First-principles data

GGA-PBEsol gives SnPbSSe in R3m, no. 160 a bulk modulus of 57 GPa.

PET-MAD-S 1.6 (machine-learned potential) predicts that La2AgAu in R3m has a bulk modulus of 57 GPa.